Q: What does HSE06 give for a Re_Si center in diamond cubic silicon [#227] (charge 0, spin 1/2, about D2d symmetry, nucleus: Si with 4 Si at 2.35 to 2.36 Å, 4.52 Å from the atom with the most spin, mean of 4 alike) (remark: a mean over unlike nuclei or directions)?
A: The net spin on the atom (in its Voronoi cell) is 0.001 electrons.